Computed values

crystal & space group & theory & result \\
\hline
Rh$_{2}$CuAl$_{3}$ & P4/mmm & LDA & N(E) within ~0.4 eV of E$_{F}$ 0.250 states/eV per atom \\
Ti$_{4}$Zn & I4/mmm & LDA (VWN) & N(E) within ~0.4 eV of E$_{F}$ 1.296 states/eV per atom \\
MnZn3O4 & P-43m & PBEsol+SOC & N(E) within ~0.4 eV of E$_{F}$ 0.302 states/eV per atom; max. atomic spin moment m$_{s}$ 4.298 Bohr magnetons; maximum on-site orbital magnetic moment (absolute value) 0.002 Bohr magnetons \\
Sr$_{4}$BiMoH$_{4}$ & Cmmm & HSE06 & N(E) within ~0.4 eV of E$_{F}$ 0.143 states/eV per atom; spin polarization around the Fermi energy 31.03 %; G$_{H}$ 15.33 GPa; Hill Young's modulus E$_{H}$ 39.68 GPa; Γ-point frequency of the computational cell's topmost phonon branch 984.3 cm⁻¹; max. atomic spin moment m$_{s}$ 4.466 Bohr magnetons \\
Mn$_{4}$Zn$_{3}$GaGe$_{4}$ & Amm2 & AM05 & N(E) within ~0.4 eV of E$_{F}$ 0.482 states/eV per atom; spin polarization around the Fermi energy -24.92 %; max. atomic spin moment m$_{s}$ 2.201 Bohr magnetons \\
CrCu$_{3}$Te$_{2}$Se$_{2}$ & Cmm2 & WC & N(E) within ~0.4 eV of E$_{F}$ 0.383 states/eV per atom; spin polarization around the Fermi energy 74.46 %; max. atomic spin moment m$_{s}$ 1.393 Bohr magnetons \\
Zr$_{6}$PtSb$_{2}$ & P$\bar{6}$2m & rev-vdW-DF2 & N(E) within ~0.4 eV of E$_{F}$ 0.765 states/eV per atom \\
La$_{3}$Ni$_{2}$Au$_{2}$ & C2/m & r2SCAN & N(E) within ~0.4 eV of E$_{F}$ 0.722 states/eV per atom \\
Cu$_{2}$AuBiSe$_{4}$ & I$\bar{4}$2m & BEEF-vdW & N(E) within ~0.4 eV of E$_{F}$ 0.666 states/eV per atom \\
HfAu4Zn & P-1 & HSE03 & N(E) within ~0.4 eV of E$_{F}$ 0.273 states/eV per atom \\
ZrTiAu2Al2 & C2/m & r2SCAN & N(E) within ~0.4 eV of E$_{F}$ 0.737 states/eV per atom; Γ-point frequency of the computational cell's topmost phonon branch 343.0 cm⁻¹ \\
Nb6Pt3Cu2Ni & C2/m & vdW-DF2 & N(E) within ~0.4 eV of E$_{F}$ 0.837 states/eV per atom; mixing energy relative to Nb$_{2}$PtNi and Nb$_{2}$PtCu in the P4/mmm structure -0.962 meV/atom \\
Ca$_{4}$AgAu$_{3}$P$_{4}$ & Imm2 & r2SCAN & N(E) within ~0.4 eV of E$_{F}$ 0.138 states/eV per atom; Γ-point frequency of the computational cell's topmost phonon branch 323.7 cm⁻¹; mixing energy relative to CaAuP and CaAgP in the P63/mmc structure 2.904 meV/atom \\
MgPd$_{2}$Al & P4/mmm & WC & N(E) within ~0.4 eV of E$_{F}$ 0.367 states/eV per atom \\
Ni10SiGe & P-1 & PBEsol & N(E) within ~0.4 eV of E$_{F}$ 1.325 states/eV per atom; spin polarization around the Fermi energy -10.03 %; G$_{H}$ 80.18 GPa; Hill Young's modulus E$_{H}$ 215.5 GPa; Γ-point frequency of the computational cell's topmost phonon branch 317.2 cm⁻¹; max. atomic spin moment m$_{s}$ 0.141 Bohr magnetons \\
CrCuAl & P4/nmm & PBEsol & N(E) within ~0.4 eV of E$_{F}$ 0.474 states/eV per atom \\